1. amorphous Al2O3 with 7.2×10¹⁴ OH/cm², reaction C6H5S* + H2 → PhSH + H* at a full inhibitor layer of benzenethiol (bound by PhSH + OH* → C6H5S* + H2O; 2.7 per nm²), 1.11 nm² supercell, gas pressure 10 Pa: transition-state theory on r2SCAN+rVV10 (remark: this method missed its lab check on layers' densities and losses; a higher saddle may lie on the way; includes a surface proton's move; one patch of a glass that a learned potential made; other bonds change too; the loss may only thin the layer; the reference surface relaxed to a lower form; the slab has a lower form) common logarithm of the net per-site reaction rate in s⁻¹ at 150 °C, competition from other reactions ignored -13.3, common logarithm of the net per-site reaction rate in s⁻¹ at 250 °C, competition from other reactions ignored -9.9, common logarithm of the net per-site reaction rate in s⁻¹ at 350 °C, competition from other reactions ignored -7.9, common logarithm of the net per-site reaction rate in s⁻¹ at 450 °C, competition from other reactions ignored -6.5
2. bare Mo(110), reaction Mo(C6H6)2 → C12H11Mo* + H* (by C-H scission) at a full inhibitor layer of (dimethylamino)trimethylsilane (bound by SiMe3(NMe2) → SiC5H14N* + ½ H2; 2.0 per nm²), less one molecule per cell,, 1.54 nm² cell, gas at 10 Pa: transition-state theory on optB88-vdW//r2SCAN+rVV10 (remark: not checked against measurements; a structure isn't fully relaxed; with estimated vibrations) common logarithm of the net per-site reaction rate in s⁻¹ at 150 °C, competition from other reactions ignored 4.2, common logarithm of the net per-site reaction rate in s⁻¹ at 250 °C, competition from other reactions ignored 4.2, common logarithm of the net per-site reaction rate in s⁻¹ at 350 °C, competition from other reactions ignored 4.1
3. amorphous SiO2 with 4.1 OH per nm², reaction OH* + MeSH → SMe* + H2O (MeSH = methanethiol), 1.45 nm² cell, gas at 10 Pa: transition-state theory on rev-vdW-DF2//r2SCAN+rVV10 (remark: this method missed its lab check on sticking probabilities; one patch of a glass that a learned potential made; the adsorbed and transition states count from slightly different forms of the surface; the reference surface relaxed to a lower form; the slab has a lower form) common logarithm of the net per-site reaction rate in s⁻¹ at 150 °C, competition from other reactions ignored -12.8, common logarithm of the net per-site reaction rate in s⁻¹ at 250 °C, competition from other reactions ignored -10.5, common logarithm of the net per-site reaction rate in s⁻¹ at 350 °C, competition from other reactions ignored -8.8, common logarithm of the net per-site reaction rate in s⁻¹ at 450 °C, competition from other reactions ignored -7.7
4. bare Co(0001) slab, reaction Ru(EtCp)2 → C14H17Ru* + H* (by C-H scission; Ru(EtCp)2 = bis(ethylcyclopentadienyl)ruthenium) at a full inhibitor layer of ethanol (bound by EtOH → C2H5O* + ½ H2; 5.4 per nm²), 1.47 nm² supercell, gas pressure 10 Pa: transition-state theory on r2SCAN+rVV10 (remark: not checked against measurements; a product has no bond to the surface, and might desorb; an unconfirmed saddle; assumes that the H is carried off; the inhibitors move aside, over an unknown barrier; with estimated vibrations) common logarithm of the net per-site reaction rate in s⁻¹ at 150 °C, competition from other reactions ignored -22.7, common logarithm of the net per-site reaction rate in s⁻¹ at 250 °C, competition from other reactions ignored -18.6, common logarithm of the net per-site reaction rate in s⁻¹ at 350 °C, competition from other reactions ignored -15.8
5. bare Ru(0001) slab, reaction HfCp(NMe2)3 → Hf(C5H5)(NMe2)2* + NMe2* (HfCp(NMe2)3 = (cyclopentadienyl)tris(dimethylamido)hafnium) at a full inhibitor layer of benzenethiol (bound by PhSH → C6H5* + S* + ½ H2; 1.9 per nm²), 1.57 nm² supercell, gas pressure 10 Pa: transition-state theory on rev-vdW-DF2//r2SCAN+rVV10 (remark: not checked against measurements; from a constrained structure, not a true saddle; the inhibitors move aside, over an unknown barrier; the product can fall back, so it assumes a further step that takes 1 s; with estimated vibrations) common logarithm of the net per-site reaction rate in s⁻¹ at 150 °C, competition from other reactions ignored -21.1, common logarithm of the net per-site reaction rate in s⁻¹ at 250 °C, competition from other reactions ignored -20.9, common logarithm of the net per-site reaction rate in s⁻¹ at 350 °C, competition from other reactions ignored -20.8
6. a-Si3N4 surface bearing 4.3 NH2 groups and 4.3 NH groups per nm², reaction C2F3O2* + H* → CF3COOH at a full inhibitor layer of CF3COOH (bound by CF3COOH + NH2* → C2O2F3* + NH3; 3.4 per nm²), 1.16 nm² surface unit cell: transition-state theory on optB88-vdW//r2SCAN+rVV10 (remark: r2SCAN+rVV10 missed its lab check on layers' densities and losses; its edge-sharing tetrahedra may be unusually reactive; no saddle was found; one patch of a glass that a learned potential made; the loss may only thin the layer; the slab has a lower form; with estimated vibrations) common logarithm of the net per-site reaction rate in s⁻¹ at 150 °C, competition from other reactions ignored -25.3, common logarithm of the net per-site reaction rate in s⁻¹ at 250 °C, competition from other reactions ignored -17.1, common logarithm of the net per-site reaction rate in s⁻¹ at 350 °C, competition from other reactions ignored -11.5, common logarithm of the net per-site reaction rate in s⁻¹ at 450 °C, competition from other reactions ignored -7.5
7. bare W(110) slab, reaction Hf(OtBu)4 → C16H35HfO4* + H* (by C-H scission; Hf(OtBu)4 = tetrakis(tert-butoxo)hafnium) at a full inhibitor layer of trimethoxy(propyl)silane (bound by Si(nPr)(OMe)3 → SiC5H13O2* + CH2O* + ½ H2; 2.0 per nm²), less one molecule per cell,, 1.48 nm² supercell, gas pressure 10 Pa: transition-state theory on r2SCAN+rVV10 (remark: not checked against measurements; assumes that the H is carried off; the reference layer relaxed to a lower form; with estimated vibrations) common logarithm of the net per-site reaction rate in s⁻¹ at 150 °C, competition from other reactions ignored 1.7, common logarithm of the net per-site reaction rate in s⁻¹ at 250 °C, competition from other reactions ignored -0.1, common logarithm of the net per-site reaction rate in s⁻¹ at 350 °C, competition from other reactions ignored -1.2
8. Cu2O(100) with bridging OH at an areal density of 5.6/nm², standing in for copper's native oxide, reaction C4H10O3P* + H2 → BuPO3H2 + H* at a full inhibitor layer of butylphosphonic acid (bound by BuPO3H2 + OH* → PC4H10O3* + H2O; 5.6 per nm²), 1.43 nm² supercell, gas pressure 10 Pa: transition-state theory on rev-vdW-DF2//r2SCAN+rVV10 (remark: r2SCAN+rVV10 missed its lab check on layers' densities and losses; a higher saddle may lie on the way; a lower path may exist) common logarithm of the net per-site reaction rate in s⁻¹ at 150 °C, competition from other reactions ignored -14.8, common logarithm of the net per-site reaction rate in s⁻¹ at 250 °C, competition from other reactions ignored -11.4, common logarithm of the net per-site reaction rate in s⁻¹ at 350 °C, competition from other reactions ignored -9.1, common logarithm of the net per-site reaction rate in s⁻¹ at 450 °C, competition from other reactions ignored -7.4
9. amorphous HfO2 with 6.7×10¹⁴ OH/cm², reaction O-H* + Hf(OtBu)4 → O-Hf(OtBu)3* + tBuOH (Hf(OtBu)4 = tetrakis(tert-butoxo)hafnium) at a full inhibitor layer of acetylacetone (enol) (bound by Hacac + OH* → C5H7O2* + H2O; 3.3 per nm²), less one molecule per cell,, 1.19 nm² supercell, gas pressure 10 Pa: transition-state theory on optB88-vdW//r2SCAN+rVV10 (remark: not checked against measurements; a surface atom is drawn up, over an unknown barrier; an unconfirmed saddle; crowded by its periodic images; one patch of a glass that a learned potential made; with estimated vibrations) common logarithm of the net per-site reaction rate in s⁻¹ at 150 °C, competition from other reactions ignored -14.8, common logarithm of the net per-site reaction rate in s⁻¹ at 250 °C, competition from other reactions ignored -13.5, common logarithm of the net per-site reaction rate in s⁻¹ at 350 °C, competition from other reactions ignored -12.7
10. bare Cu(111) slab, reaction [C5H7O2]* + HfCp(NMe2)3 → NMe2* + [C5H7O2]Hf(C5H5)(NMe2)2* (HfCp(NMe2)3 = (cyclopentadienyl)tris(dimethylamido)hafnium) at a full inhibitor layer of acetylacetone (enol) (bound by Hacac → C5H7O2* + ½ H2; 2.7 per nm²), 1.48 nm² supercell, gas pressure 10 Pa: transition-state theory on r2SCAN+rVV10 (remark: not checked against measurements; a product has no bond to the surface, and might desorb; an unconfirmed saddle; with estimated vibrations) common logarithm of the net per-site reaction rate in s⁻¹ at 150 °C, competition from other reactions ignored -10.7, common logarithm of the net per-site reaction rate in s⁻¹ at 250 °C, competition from other reactions ignored -9.1, common logarithm of the net per-site reaction rate in s⁻¹ at 350 °C, competition from other reactions ignored -8.1
11. amorphous TiO2 with 4.1×10¹⁴ OH/cm², reaction C4H12NSi* + H2O → C4H13NOSi + H* at a full inhibitor layer of bis(dimethylamino)dimethylsilane (bound by SiMe2(NMe2)2 + H* → SiC4H12N* + C2H7N; 2.0 per nm²), 1.46 nm² supercell, gas pressure 10 Pa: transition-state theory on optB88-vdW//r2SCAN+rVV10 (remark: r2SCAN+rVV10 missed its lab check on layers' densities and losses; one patch of a glass that a learned potential made; the loss may only thin the layer; with estimated vibrations) common logarithm of the net per-site reaction rate in s⁻¹ at 150 °C, competition from other reactions ignored -6.6, common logarithm of the net per-site reaction rate in s⁻¹ at 250 °C, competition from other reactions ignored -5.3, common logarithm of the net per-site reaction rate in s⁻¹ at 350 °C, competition from other reactions ignored -4.5, common logarithm of the net per-site reaction rate in s⁻¹ at 450 °C, competition from other reactions ignored -4.0
12. monoclinic ZrO2(-111), hydroxylated (4.5 bridging OH per nm²), reaction C4H9S* → C4H8 + S* + H* at a full inhibitor layer of butanethiol (bound by BuSH + OH* → C4H9S* + H2O; 3.0 per nm²), 1.33 nm² surface unit cell: transition-state theory on rev-vdW-DF2//r2SCAN+rVV10 (remark: r2SCAN+rVV10 missed its lab check on layers' densities and losses; the loss may only thin the layer; with estimated vibrations) common logarithm of the net per-site reaction rate in s⁻¹ at 150 °C, competition from other reactions ignored -12.3, common logarithm of the net per-site reaction rate in s⁻¹ at 250 °C, competition from other reactions ignored -7.5, common logarithm of the net per-site reaction rate in s⁻¹ at 350 °C, competition from other reactions ignored -4.1, common logarithm of the net per-site reaction rate in s⁻¹ at 450 °C, competition from other reactions ignored -1.7
13. disordered RuO2 layer on Ru(0001), with 3.8 OH per nm² (a model of ruthenium's native oxide), reaction Ru(tmm)(CO)3 → Ru(tmm)(CO)2* + CO (Ru(tmm)(CO)3 = tricarbonyl(trimethylenemethane)ruthenium) at a full inhibitor layer of (dimethylamino)trimethylsilane (bound by SiMe3(NMe2) + H* → SiC3H9* + C2H7N; 2.5 per nm²), less one molecule per cell,, 1.57 nm² cell, gas at 10 Pa: transition-state theory on r2SCAN+rVV10 (remark: not checked against measurements; from a constrained structure, not a true saddle; one patch of a glass that a learned potential made; the true top may be higher; with estimated vibrations) common logarithm of the net per-site reaction rate in s⁻¹ at 150 °C, competition from other reactions ignored -5.7, common logarithm of the net per-site reaction rate in s⁻¹ at 250 °C, competition from other reactions ignored -4.9, common logarithm of the net per-site reaction rate in s⁻¹ at 350 °C, competition from other reactions ignored -4.3
14. (0001) surface of wurtzite CoO bearing 5.7 bridging OH groups per square nanometre, representing cobalt native oxide, reaction HfCl4 → HfCl3* + Cl* at a full inhibitor layer of aniline (bound by aniline + OH* → C6H6N* + H2O; 3.6 per nm²), 1.40 nm² supercell, gas pressure 10 Pa: transition-state theory on HSE06-D3(BJ)//r2SCAN+rVV10 (remark: not checked against measurements; from a constrained structure, not a true saddle; other bonds change too; the constraint may raise the top; with estimated vibrations) common logarithm of the net per-site reaction rate in s⁻¹ at 150 °C, competition from other reactions ignored 4.2, common logarithm of the net per-site reaction rate in s⁻¹ at 250 °C, competition from other reactions ignored 4.1, common logarithm of the net per-site reaction rate in s⁻¹ at 350 °C, competition from other reactions ignored 4.1
15. bare (100) face of TiN, reaction RuO4 → RuO3* + O* at a full inhibitor layer of benzotriazole (bound by benzotriazole → C6H4N3* + ½ H2; 5.0 per nm²), 1.78 nm² supercell, gas pressure 10 Pa: transition-state theory on rev-vdW-DF2//r2SCAN+rVV10 (remark: not checked against measurements; from a constrained structure, not a true saddle; the adsorbed precursor is ionized, so this holds only at about one per cell; the final products' energy is unknown; the top may be a constrained point on the way into the layer; with estimated vibrations) common logarithm of the net per-site reaction rate in s⁻¹ at 150 °C, competition from other reactions ignored -30.3, common logarithm of the net per-site reaction rate in s⁻¹ at 250 °C, competition from other reactions ignored -24.4, common logarithm of the net per-site reaction rate in s⁻¹ at 350 °C, competition from other reactions ignored -20.3
16. amorphous Si2N2O surface model with NH2, OH and NH groups at respective areal densities of 1.7, 3.4 and 3.4 nm⁻², reaction aniline → NHPh* + H* (by N-H scission, opening one of the surface's Si-N bonds), 1.18 nm² supercell, gas pressure 10 Pa: transition-state theory on r2SCAN+rVV10 (remark: this method missed its lab check on sticking probabilities; its edge-sharing tetrahedra may be unusually reactive; one patch of a glass that a learned potential made; the product can fall back, so it assumes a further step that takes 1 s; the slab has a lower form; with estimated vibrations) common logarithm of the net per-site reaction rate in s⁻¹ at 150 °C, competition from other reactions ignored -11.3, common logarithm of the net per-site reaction rate in s⁻¹ at 250 °C, competition from other reactions ignored -9.4, common logarithm of the net per-site reaction rate in s⁻¹ at 350 °C, competition from other reactions ignored -8.3, common logarithm of the net per-site reaction rate in s⁻¹ at 450 °C, competition from other reactions ignored -8.8
17. amorphous Ta2O5 with 4.7 OH per nm², reaction O-H* + Ru(EtCp)2 → O-Ru(EtCp)* + EtCpH (Ru(EtCp)2 = bis(ethylcyclopentadienyl)ruthenium) at a full inhibitor layer of butanethiol (bound by BuSH + OH* → C4H9S* + H2O; 3.1 per nm²), less one molecule per cell,, 1.27 nm² cell, gas at 10 Pa: transition-state theory on r2SCAN+rVV10 (remark: not checked against measurements; no saddle was found; one patch of a glass that a learned potential made; the products lie above the transition state; the slab has a lower form; with estimated vibrations) common logarithm of the net per-site reaction rate in s⁻¹ at 150 °C, competition from other reactions ignored -8.5, common logarithm of the net per-site reaction rate in s⁻¹ at 250 °C, competition from other reactions ignored -5.2, common logarithm of the net per-site reaction rate in s⁻¹ at 350 °C, competition from other reactions ignored -3.7
18. amorphous WO3, OH coverage 4.1 nm⁻² (native WOx model), reaction O-H* + Ru(EtCp)2 → O-Ru(EtCp)* + EtCpH (Ru(EtCp)2 = bis(ethylcyclopentadienyl)ruthenium) at a full inhibitor layer of trimethoxy(propyl)silane (bound by Si(nPr)(OMe)3 + H* → SiC5H13O2* + CH4O; 2.0 per nm²), less one molecule per cell,, 1.46 nm² supercell, gas pressure 10 Pa: transition-state theory on rev-vdW-DF2//r2SCAN+rVV10 (remark: not checked against measurements; from a constrained structure, not a true saddle; one patch of a glass that a learned potential made; with estimated vibrations) common logarithm of the net per-site reaction rate in s⁻¹ at 150 °C, competition from other reactions ignored -7.2, common logarithm of the net per-site reaction rate in s⁻¹ at 250 °C, competition from other reactions ignored -5.1, common logarithm of the net per-site reaction rate in s⁻¹ at 350 °C, competition from other reactions ignored -4.1
19. bare Pt(111), reaction MoO2Cl2 → MoO2Cl* + Cl* at a full inhibitor layer of (dimethylamino)trimethylsilane (bound by SiMe3(NMe2) → SiC5H14N* + ½ H2; 1.8 per nm²), 1.67 nm² cell, gas at 10 Pa: transition-state theory on rev-vdW-DF2//r2SCAN+rVV10 (remark: not checked against measurements; the product can fall back, so it assumes a further step that takes 1 s; with estimated vibrations) common logarithm of the net per-site reaction rate in s⁻¹ at 250 °C, competition from other reactions ignored -6.3, common logarithm of the net per-site reaction rate in s⁻¹ at 400 °C, competition from other reactions ignored -7.8, common logarithm of the net per-site reaction rate in s⁻¹ at 550 °C, competition from other reactions ignored -8.7